Calculated properties

Ce1 Pa1 (I4_1/amd); DFT-r2SCAN; volume: 25 Å3/atom